Calculated properties

(001) YTiAs surface in P4/nmm, top layer Y, then As | r2SCAN | surface energy 1.01 J m⁻²
Si in Ia-3, (211) surface, ending in Si over Si, Si and 2 Si | r2SCAN | surface energy 1.21 J m⁻² [measured: Si (Fd-3m): surface energy 1.24 J/m² (single crystal, solid-vapour)]